{"compound": "Mn4UP2", "space_group": "P42/mnm", "method": "r2SCAN meta-GGA", "U-projected spin moment magnitude from a calculation with spin-orbit coupling [μ_B]": 2.35, "Mn-projected spin moment magnitude from a calculation with spin-orbit coupling [μ_B]": 3.18}